Simulation summary

orthorhombic GaAl₅P₃Bi₃ [#25]
functional: DFT (PBEsol)
bulk modulus: 58 GPa

rhombohedral Hf₂CrMn₃ [#166], +1.5% [11̄00] uniaxial strain
functional: TASK
total magnetic moment per atom: 1.7 μB/atom